{"formula": "Pt2Cu3Zn3", "sg": "Pmmm", "xc": "DFT-r2SCAN", "5d-projected local density of states at the Fermi level per eV per platinum atom": 0.25, "3d-projected local density of states at the Fermi level per eV per copper atom": 0.11, "3d-projected local density of states at the Fermi level per eV per zinc atom": 0.010}
{"formula": "CrHf3S8", "sg": "#166", "xc": "r2SCAN+rVV10", "3d-projected local density of states at the Fermi level per eV per chromium atom": 1.01, "5d-projected local density of states at the Fermi level per eV per hafnium atom": 0.060, "3p-projected local density of states at the Fermi level per eV per sulfur atom": 0.59}
{"formula": "Pr3Ni4Ge4", "sg": "#71", "xc": "DFT-r2SCAN", "5d-projected local density of states at the Fermi level per eV per praseodymium atom": 0.75, "3d-projected local density of states at the Fermi level per eV per nickel atom": 0.69, "4s-projected local density of states at the Fermi level per eV per germanium atom": 0.040, "4p-projected local density of states at the Fermi level per eV per germanium atom": 0.53}
{"formula": "SrPdPtIn", "sg": "#160", "xc": "DFT-r2SCAN", "4d-projected local density of states at the Fermi level per eV per strontium atom": 0.32, "4d-projected local density of states at the Fermi level per eV per palladium atom": 0.20, "5d-projected local density of states at the Fermi level per eV per platinum atom": 0.23, "5s-projected local density of states at the Fermi level per eV per indium atom": 0.059, "5p-projected local density of states at the Fermi level per eV per indium atom": 0.54}
{"formula": "Ni8GeSi7", "sg": "P-1", "xc": "DFT-r2SCAN", "3d-projected local density of states at the Fermi level per eV per nickel atom": 0.27, "4s-projected local density of states at the Fermi level per eV per germanium atom": 0.057, "4p-projected local density of states at the Fermi level per eV per germanium atom": 0.19, "3p-projected local density of states at the Fermi level per eV per silicon atom": 0.18}
{"formula": "CaScTe2", "sg": "#166", "xc": "r2SCAN+rVV10", "3d-projected local density of states at the Fermi level per eV per calcium atom": 0.29, "3d-projected local density of states at the Fermi level per eV per scandium atom": 1.67, "5s-projected local density of states at the Fermi level per eV per tellurium atom": 0.004, "5p-projected local density of states at the Fermi level per eV per tellurium atom": 0.057}
{"formula": "Ba2InGaN", "sg": "#11", "xc": "r2SCAN+rVV10", "5d-projected local density of states at the Fermi level per eV per barium atom": 0.29, "5s-projected local density of states at the Fermi level per eV per indium atom": 0.017, "5p-projected local density of states at the Fermi level per eV per indium atom": 0.78, "4s-projected local density of states at the Fermi level per eV per gallium atom": 0.014, "4p-projected local density of states at the Fermi level per eV per gallium atom": 0.32, "2p-projected local density of states at the Fermi level per eV per nitrogen atom": 0.12}
{"formula": "Y2MnFe", "sg": "#160", "xc": "r2SCAN+rVV10", "4d-projected local density of states at the Fermi level per eV per yttrium atom": 0.76, "3d-projected local density of states at the Fermi level per eV per manganese atom": 0.64, "3d-projected local density of states at the Fermi level per eV per iron atom": 0.43}